Computed values

rev-vdW-DF2//r2SCAN+rVV10 gives HexSH adsorbed on β-Si3N4(0001) with 6.0 F and 6.0 NH per nm² (molecularly adsorbed at 0.67 per nm²) (remark: not checked against measurements) an adsorption energy E_ads (negative = exothermic) of -0.58 eV.

rev-vdW-DF2//r2SCAN+rVV10 predicts that C2H6 on the fully Si–H terminated Si(111) surface (molecularly adsorbed at 0.87 per nm²) (remark: not checked against measurements) has an adsorption energy E_ads (negative = exothermic) of -0.16 eV.

rev-vdW-DF2 predicts that AlMe2Cl adsorbed on bare Nb(110) (coverage 0.81 per nm², intact) (remark: the same calculation in r2SCAN+rVV10 missed its lab check; counts from the monomer, though the vapour can be largely dimers; at best metastable, as a reacted form is lower in r2SCAN+rVV10) has an adsorption energy E_ads (negative = exothermic) of -1.95 eV.

ωB97M-V//r2SCAN+rVV10 predicts that Cr(CO)6 adsorbed on amorphous Al2O3 with 7.2 OH per nm² (coverage 0.90 per nm², intact) (remark: not checked against measurements; one small patch, and a learned potential made the glass; the surface is metastable, as it has a lower form; a bond of the surface opens) has an adsorption energy E_ads (negative = exothermic) of -0.85 eV.

HSE06-D3//r2SCAN+rVV10 predicts that atomic O adsorbed on bare NiO(100) (coverage 0.73 per nm²) (remark: not checked against measurements; no Hubbard U) has an adsorption energy E_ads (negative = exothermic) of -1.19 eV and an adsorption energy E_ads, with ½ E(O2) as the adsorbate reference of 1.52 eV.

optB88-vdW//rev-vdW-DF2 predicts that Al(CH3)Br2 adsorbed on Al-terminated Al3Ta(110) (remark: the same calculation in rev-vdW-DF2 missed its lab check) has an E_ads (negative if bound) of -2.07 eV and a formation energy taking Al(s), HBr(g), CH4(g) and H2(g) as the reference states of -3.83 eV.

ωB97M-V//r2SCAN+rVV10 gives NO adsorbed on amorphous HfO2 with 6.7 OH per nm² (coverage 0.84 per nm², intact) (remark: not checked against measurements; one small patch, and a learned potential made the glass) an adsorption energy E_ads (negative = exothermic) of -0.36 eV.

r2SCAN+rVV10 gives Hf(NEtMe)4 adsorbed on dried amorphous SiO2, with strained, exposed Si and 1.4 free OH per nm² (molecularly adsorbed at 0.69 per nm²) (remark: this method missed its lab check; one small patch, and a learned potential made the glass; the surface is metastable, as it has a lower form; at best metastable, as a reacted form is lower in r2SCAN+rVV10) an adsorption energy E_ads (negative = exothermic) of -1.97 eV.

ωB97M-V//r2SCAN+rVV10 gives TiCl4 adsorbed on hydroxylated anatase TiO2(001), with 4.7 terminal OH per nm² (coverage 0.78 per nm², intact) (remark: not checked against measurements; the real surface's reconstruction is left out; a bond of the surface opens) an adsorption energy E_ads (negative = exothermic) of -1.66 eV.

r2SCAN+rVV10 predicts that SiMe3(NHSiMe3) adsorbed on bare monoclinic ZrO2(-111) (molecularly adsorbed at 0.75 per nm²) (remark: not checked against measurements; at best metastable, as a reacted form is lower in r2SCAN+rVV10) has an adsorption energy E_ads (negative = exothermic) of -1.38 eV.

r2SCAN+rVV10//rev-vdW-DF2 predicts that W(110) with adsorbed HCHO (remark: the same calculation in rev-vdW-DF2 missed its lab check) has an E_ads (negative if bound) of -2.85 eV and a formation energy referenced to gas-phase CH4, H2O and H2 of -0.24 eV.

rev-vdW-DF2 gives CpH* on Rh(211) (remark: this method missed its lab check) an E_ads (negative if bound) of -2.78 eV and an E_form using CH4 gas and H2 gas as references of 3.22 eV.